Calculated properties

With HSE06 on r2SCAN geometries, we obtain for an O atom (bonded to 1 In, 1 Ga and 1 Zn; 3.04 Å from the defect) at interstitial H (charge +1; as a hydroxyl; nearest metals Zn at 2.4 Å, Ga at 2.6 Å, Zn at 2.6 Å, Zn at 2.7 Å and In at 2.8 Å) in amorphous In-Ga-Zn oxide (In:Ga:Zn = 5:1:6) (remark: such values missed their lab check; a learned potential made the glass) an electric quadrupole coupling constant C_Q of the O-17 nucleus of 5.01 MHz.

With GGA-PBEsol, we obtain for anatase TiO<sub>2</sub> co-doped with 1 La and 1 Sb on Ti sites per 16 formula units (lowest arrangement found, stress-free, space group P1, the ideal anatase cell's axes a ≤ b) (remark: not checked against measurements; functionals give different space groups) a unit cell parameter a of 3.781 angstrom, a unit-cell dimension b of 3.809 angstrom, a lattice parameter c of 9.986 angstrom, a V<sub>f</sub>.u. of 35.95 Å³ and a largest departure of a unit-cell angle from 90° of 0.4 deg.

With transition-state theory on RPBE with r2SCAN+rVV10's prefactor, we obtain for a single Hf adatom on Ta(100) (remark: the same calculation in r2SCAN+rVV10 missed its lab check on barriers) a surface-diffusion hop rate per path, lowest-barrier direction, 25 °C of 250 s⁻¹, a surface-diffusion hop rate per path, lowest-barrier direction, 100 °C of 23000 s⁻¹, a surface-diffusion hop rate per path, lowest-barrier direction, 250 °C of 4e+06 s⁻¹ and a surface-diffusion hop rate per path, lowest-barrier direction, 400 °C of 7e+07 s⁻¹.

With r2SCAN ΔSCF on r2SCAN+rVV10 geometries, we obtain for a Cl atom (bonded to Mo; Cl-Mo 2.29 Å) of intact adsorbed MoOCl4 on ZrO<sub>2</sub>(-111) (monoclinic, clean surface) (coverage 0.75 per nm²) (remark: its lab check passed, but had no case like this; partly dissociated, with a bond stretched by over 18%; less sure, as electrons probably drifted into a level that the hole pulls down) a Cl 2p3/2 core ionization energy (relative to the vacuum level of the surface with no adsorbate, calibrated using one experimental peak) of 203.58 eV.

With r²SCAN, we obtain for TiB2 (space group P6/mmm) (AlB2-type structure, in tension along [0001], other stresses relaxed) (remark: past the first instability in r2SCAN) a transverse strain perpendicular to the loading direction and to [2-1-10] at 27.5% tensile strain of -1.9 %, a transverse strain perpendicular to the loading direction and to [2-1-10] at 30% tensile strain of -2.0 %, a transverse strain perpendicular to the loading direction and to [2-1-10] at 32.5% tensile strain of -2.1 %, a transverse strain perpendicular to the loading direction and to [2-1-10] at 35% tensile strain of -2.2 %, a transverse strain perpendicular to the loading direction and to [2-1-10] at 37.5% tensile strain of -2.4 % and a transverse strain perpendicular to the loading direction and to [2-1-10] at 40% tensile strain of -2.5 %.

Calculations on Sn migration by the vacancy mechanism in NiSi2 (space group Fm-3m) (on Si's site, paired with a vacancy of Si) with r²SCAN (remark: not checked against measurements) yield a vacancy–solute binding energy, positive for attraction of 0.49 eV.

Calculations on Ti-site Cr in anatase (TiO<sub>2</sub>) (charge -1, spin 3/2, about D2d symmetry, nucleus: Cr with 6 O at 1.97 to 1.98 Å, part of the defect and with the most spin) with r2SCAN on HSE06 geometries (remark: transition-metal guests' couplings missed their lab check; the orbital term is left out, and may be large; in a test radical the isotropic part was over 25% off the all-electron value) yield a ⁵³Cr isotropic hyperfine parameter a of 28.9 MHz and a b(⁵³Cr) (hyperfine convention A∥ = a<sub>iso</sub> + 2b) of -0.23 MHz.

With r²SCAN, we obtain for V_O–2H complex near the interface of a-HfO<sub>2</sub> on a-InGa<sub>3</sub>Zn<sub>2</sub>O<sub>8</sub> (0.7 Å into the amorphous InGa3Zn2O8 from interface 1) (remark: one site in one model; not checked against measurements) an E<sub>B</sub> (positive = exothermic binding) from 2 atomic H, same charge 0 on both sides of the reaction of 4.04 eV.

With ωB97M-V//ωB97X-D3(BJ), we obtain for the gas-phase dissociative ionization e⁻ + Pt(MeCp)Me2(NH2) → PtMe2(NH2) + MeCp⁺ + 2 e⁻ (remark: not checked against measurements; a ground state's spin is unsure) a 0 K thermochemical threshold energy of 10.58 eV.

Calculations on the band of the symmetric N-H stretch of NH2 bonded to Mo and N (one mode per cell) at the reacting site after the step N2H4 → NHNH2* + H* (N2H4 dissociates at a bond to H) on Mo(110) with 0.5 ML O in threefold hollows, (2×1) (1.1 nm² cell) with rev-vdW-DF2 (remark: the product may have lower forms) yield a ⟨d⟩ of the stretching bonds of 1.033 angstrom.

With G0W0 from r2SCAN + r2SCAN relaxation energies, we obtain for W-site vanadium in WO<sub>3</sub> (space group P2<sub>1</sub>/c) (remark: less sure for a partly filled d or f shell; the host's gap is unsure; not converged with the cell's size; not checked against measurements) a triple donor level (3+/2+) above E<sub>v</sub> of 0.84 eV.

Calculations on the reaction CH3* → CH2* + H* on Si-terminated PtSi(011) (axes b < a < c) precovered with 3.8 CH3 per nm² (1.58 nm² cell) with optB88-vdW//rev-vdW-DF2 (remark: the same calculation in rev-vdW-DF2 missed its lab check on clean surfaces' barriers) yield an activation energy (E<sub>a</sub>) relative to the adsorbed reactant state of 1.88 eV, a reverse barrier referenced to the products adsorbed separately of 1.10 eV and an E<sub>TS</sub>(covered) − E<sub>TS</sub>(clean), both relative to the gas phase of 0.03 eV.

With LAK on r2SCAN geometries, we obtain for a Zn atom (bonded to 4 O; 3.32 Å from the defect) at an O vacancy holding one H (charge -1; as H on metal; the missing O was bonded to 4 Zn; nearest metals Zn at 1.7 Å, Zn at 1.7 Å, Zn at 1.9 Å, Zn at 2.3 Å and Zn at 3.2 Å) in indium zinc oxide (amorphous, 1 In per 2 Zn) (remark: such values missed their lab check; a learned potential made the glass; it may ionize in a larger cell; metals trap two of the electrons, and in HSE06 such forms are almost never as stable as charge +1; the sign means little, as η is near 1) a zinc-67 quadrupolar coupling C_Q of -27.2 MHz.

With HSE06 ΔSCF on r2SCAN+rVV10 geometries, we obtain for a Si atom (bonded to N and 3 C; one of 2 alike) of intact adsorbed SiMe3(NHSiMe3) on fluorinated monoclinic HfO<sub>2</sub>(001) surface with 7.6 bridging F atoms per nm² (coverage 0.95 per nm²) (remark: its lab check passed, but had no case like this; one of several forms of this termination; the surface is metastable, as it has a lower form) a Si 2p3/2 core ionization energy (relative to the vacuum level of the surface with no adsorbate, calibrated using one experimental peak) of 106.02 eV.

Calculations on S_Zn at the Zn core of the 30° Shockley partial dislocation in ZnS (space group F-43m) (Burgers vector 1/6⟨112⟩, line along ⟨110⟩, glide plane (111), core structure: glide set, unreconstructed, one defect per 15.2 Å of line) with HSE06 on r2SCAN geometries (remark: not checked against measurements) yield a stable q (core site, E<sub>F</sub> − E<sub>V</sub> = E<sub>g</sub>/2) of -2 e, a stable q (bulk site, E<sub>F</sub> − E<sub>V</sub> = E<sub>g</sub>/2) of 0.00 e, a +2/+1 charge-state transition energy in the bulk crystal, away from the dislocation, referenced to the bulk valence band edge of 0.19 eV, a +1/0 charge-state transition energy in the bulk crystal, away from the dislocation, referenced to the bulk valence band edge of 0.70 eV, a 0/-1 charge-state transition energy in the bulk crystal, away from the dislocation, referenced to the bulk valence band edge of 1.96 eV and a -1/-2 charge-state transition energy in the bulk crystal, away from the dislocation, referenced to the bulk valence band edge of 2.26 eV.

Calculations on gaseous CoCp(C2H4)2 (name: (cyclopentadienyl)bis(ethylene)cobalt) with G0W0@ωB97X-D3(BJ)//ωB97X-D3(BJ) (remark: not checked against measurements) yield an IE of occupied level 1, numbered from the top with degenerate levels merged of 7.2 eV, an IE of occupied level 2, numbered from the top with degenerate levels merged of 7.2 eV, an IE of occupied level 3, numbered from the top with degenerate levels merged of 7.8 eV, an IE of occupied level 4, numbered from the top with degenerate levels merged of 8.2 eV, an IE of occupied level 5, numbered from the top with degenerate levels merged of 9.2 eV and an IE of occupied level 6, numbered from the top with degenerate levels merged of 9.3 eV.

With PW6B95-D3(BJ)//ωB97X-D3(BJ), we obtain for the gas-phase protolysis Al(N(CH3)2)3 + N2H4 → Al(N(CH3)2)2(NH2NH) + HN(CH3)2 (remark: the same calculation in ωB97M-V missed its lab check on activation energies; the saddle lies below the separated products; a lower saddle may exist) an enthalpic barrier at 298 K from infinitely separated reactants along the singlet reaction path of -20.4 kJ/mol.

Calculations on the reaction Ge-Ge + H2S → Ge-SH + H-Ge of one molecule with one Ge-Ge bond in a-GeSe (at one 2.72 Å bond picked as typical, with the attacked Ge bonded to 2 Se and 1 Ge, and the leaving Ge to 2 Se and 2 Ge at angles of 114°, 115° and 127° to the bond) with rev-vdW-DF2 on r2SCAN+rVV10 geometries (remark: not checked against measurements; a learned potential made the glass; other bonds change too; includes a lasting rearrangement of the glass) yield an encounter complex energy relative to the infinitely separated molecule and glass of 0.83 eV.

Calculations on an In atom (bonded to 5 O; to 6 O without the defect; 1.85 Å from the defect) at an O vacancy (charge 0; the missing O was bonded to 4 In; nearest metals In at 1.8 Å, In at 1.9 Å, In at 1.9 Å, In at 3.6 Å and In at 3.7 Å) in a-In–Ga–Zn–O with cation ratio In:Ga:Zn = 5:1:3 with r²SCAN (remark: not checked against measurements; a learned potential made the glass; with the core hole its sign may differ) yield an In 1s XPS binding energy shift (initial-state approximation) referenced to the mean of all In sites in the defect-free film of 0.24 eV and an initial-state contribution to the In 1s binding energy shift, referenced to the same atom with no defect present of 0.69 eV.

Calculations on the recoil ejection of In from the surface of bare bixbyite In2O3(111) (kick 25° from the outward normal at a random open azimuth to the In atom, which has 5 In-O bonds to the surface and lies 0.87 Å below the highest atom, 1.78 nm² cell at 0 K, one trajectory after a recoil of 17.47 eV) with r2SCAN molecular dynamics yield an upward displacement of the In atom at 11.42 fs of 0.55 angstrom, an upward displacement of the In atom at 22.16 fs of 1.05 angstrom, an upward displacement of the In atom at 33.76 fs of 1.55 angstrom, an upward displacement of the In atom at 46.1 fs of 2.05 angstrom, an upward displacement of the In atom at 59.28 fs of 2.54 angstrom and an upward displacement of the In atom at 73.63 fs of 3.03 angstrom.

With GGA-PBEsol, we obtain for the band of the O-H stretch of hydrogen-bonded OH bonded to Hf and two La (one mode per cell) at the reacting site after the step O-HfCl3* + H2O → O-HfCl2(OH)* + HCl (earlier: HfCl4 binds at O-H and loses Cl as HCl) on hydroxylated (0001) face of La<sub>2</sub>O<sub>3</sub> in the hexagonal phase with an areal density of 10.0 OH per nm² (1.2 nm² cell) (remark: not checked against measurements; one of several forms of this termination; the product may have lower forms; rough, from few k-points) an I<sub>IR</sub> per cell (in-plane, x + y) of 2500 km/mol.

Calculations on rupture of the Si-O bond of SiF<sub>2</sub>-O in cyclic SiF<sub>2</sub>O(SiH<sub>2</sub>O)<sub>4</sub> by H<sub>3</sub>PO<sub>4</sub> in water, SiF<sub>2</sub>O(SiH<sub>2</sub>O)<sub>4</sub> serving as a cluster model of SiO<sub>2</sub> (3 further explicit waters, etchant at 1 mol/L, associative path) with LC-ωPBE-D3(BJ)/SMD//B3LYP-D4 (remark: this method missed its lab check) yield a G<sub>rel</sub> of the product complex (25 °C, reference: infinitely separated reactants) of 33.9 kJ/mol.

Calculations on Ga-site Be complexed with an interstitial Be atom in wurtzite GaN (charge +1) with r²SCAN (remark: such values missed their lab check, which had only other elements) yield a mean initial-state Ga 2p binding energy shift of 2 atoms at 2.9 Å from the defect centre, relative to the pristine crystal of 0.85 eV, a mean initial-state Ga 2p binding energy shift of 2 atoms at 3.1 Å from the defect centre, relative to the pristine crystal of 0.57 eV, a defect-induced change in the 2p binding energy of one gallium atom 3.2 Å from the center of the defect (initial-state model, relative to the perfect crystal) of 0.61 eV, a defect-induced change in the 2p binding energy of one gallium atom 3.5 Å from the center of the defect (initial-state model, relative to the perfect crystal) of 0.24 eV, a mean initial-state Ga 2p binding energy shift of 2 atoms at 3.6 Å from the defect centre, relative to the pristine crystal of 0.24 eV and a defect-induced change in the 2p binding energy of one gallium atom 4.7 Å from the center of the defect (initial-state model, relative to the perfect crystal) of 0.68 eV.

With PBEsol on r2SCAN+rVV10 geometries, we obtain for the 8-formula-unit perovskite SrZrO<sub>3</sub> cell containing 2 Y in place of Zr and 1 vacant O site (lowest arrangement found, stress-free, space group Pm, pseudocubic axes a ≤ b ≤ c) (remark: not checked against measurements) an avg. Sr Born effective charge (BEC, aa component) of 2.50 e, an average Sr Born charge Z* parallel to b of 2.44 e, a mean Z*<sub>cc</sub>(Sr) of 2.46 e, an avg. Zr Born effective charge (BEC, aa component) of 5.89 e, an average Zr Born charge Z* parallel to b of 5.70 e and a mean Z*<sub>cc</sub>(Zr) of 5.62 e.

With harmonic transition-state theory on rev-vdW-DF2, we obtain for the reaction (MeCp)* → cyclo[C(CH2)CHCHCHCH]* + H* on Al-terminated D023-ZrAl3(110) (remark: this method missed its lab check on barriers) a log₁₀ of the forward rate constant k<sub>f</sub> (s⁻¹) at 200 °C of 0.4, a log₁₀ of the forward rate constant k<sub>f</sub> (s⁻¹) at 300 °C of 2.4, a log₁₀ of the forward rate constant k<sub>f</sub> (s⁻¹) at 400 °C of 3.9 and a log10 of the reverse rate constant in s⁻¹ at 300 °C, per site at unit coverages of 4.4.

Calculations on gaseous Mg(EtCp)(NH2) (name: amido(ethylcyclopentadienyl)magnesium) with G0W0@ωB97X-D3(BJ)//ωB97X-D3(BJ) (remark: not checked against measurements) yield an IE of occupied level 8, numbered from the top with degenerate levels merged of 13.6 eV, an IE of occupied level 9, numbered from the top with degenerate levels merged of 13.8 eV, an IE of occupied level 10, numbered from the top with degenerate levels merged of 14.7 eV, an IE of occupied level 11, numbered from the top with degenerate levels merged of 14.8 eV, an IE of occupied level 12, numbered from the top with degenerate levels merged of 15.5 eV and an IE of occupied level 13, numbered from the top with degenerate levels merged of 16.8 eV.

With harmonic transition-state theory on optB88-vdW//rev-vdW-DF2, we obtain for the reaction H2* → 2 H* on Ni/Si-terminated NiSi(111) precovered with 1.9 (EtCp) per nm² (1.54 nm² cell) (remark: the same calculation in rev-vdW-DF2 missed its lab check on clean surfaces' barriers; any barrier to entering the layer is left out) a log10 of the unblocked reaction probability per gas-surface encounter at 300 °C (no blocking by the layer) of -3.7.

Calculations on an interstitial N atom in 3C-SiC (3C polytype, charge -1, C1 symmetry, local vibrational mode: the highest of 2) with r²SCAN yield a KE(defect N)/KE(mode) of 0.66, a mode KE fraction on one C (1.43 Å from defect N) of 0.26, a mode KE fraction on one Si (1.61 Å from defect N) of 0.06 and an angle between ⟨111⟩ and the displacement of the defect N atom of 2 deg.

Calculations on Nb single atom + V_Te(top) in free-standing 1H-MoTe<sub>2</sub> monolayer (at the transition state for passing through) with r2SCAN+rVV10 (remark: the top is a crossing of two electronic states) yield a Δz from the sheet mid-plane (positive upward) of -3.27 angstrom, a Q<sub>B</sub>(Nb) of 0.80 e, a local magnetic moment on the Nb atom from Hirshfeld partitioning of 2.65 Bohr magnetons, a N↑ − N↓ of 3 Bohr magnetons, a nearest-neighbour Nb–Te distance of 2.71 angstrom and a nearest-neighbour Nb–Mo distance of 3.17 angstrom.

With RPBE, we obtain for adsorbed Nb cluster of size n = 4 on Al(111) (lowest form found, unreacted with the surface) (remark: the same calculation in r2SCAN+rVV10 missed its lab check; rests on an intact structure that is metastable against reacting with the surface) an average adatom–adatom binding energy per atom of the cluster, isolated-adatom reference (positive = attractive) of 1.40 eV, an energy cost of splitting off one atom as an isolated adatom of 1.44 eV, an excess energy per atom relative to the bulk metal of 1.39 eV and a mean adsorption energy per atom relative to free atoms (positive = exothermic) of 5.00 eV.

Calculations on gaseous SnMe2(OH) (name: hydroxodimethyltin) with G0W0@ωB97X-D3(BJ)//ωB97X-D3(BJ) (remark: not checked against measurements) yield an IE of occupied level 13, numbered from the top with degenerate levels merged of 16.5 eV, an IE of occupied level 14, numbered from the top with degenerate levels merged of 22.2 eV, an IE of occupied level 15, numbered from the top with degenerate levels merged of 22.5 eV and an IE of occupied level 16, numbered from the top with degenerate levels merged of 29.5 eV.

Calculations on an O atom (bonded to 1 In and 3 Zn; 3.39 Å from the defect) at interstitial H (charge -1; as H on metal; nearest metals Zn at 1.7 Å, Zn at 1.7 Å, Zn at 2.6 Å, In at 2.6 Å and In at 3.3 Å) in indium zinc oxide (amorphous, 1 In per 5 Zn) with r²SCAN (remark: such values missed their lab check; a learned potential made the glass; usually not the lowest form at this charge) yield an electric quadrupole coupling constant C_Q of the O-17 nucleus of -1.89 MHz and a η (EFG) of 0.79.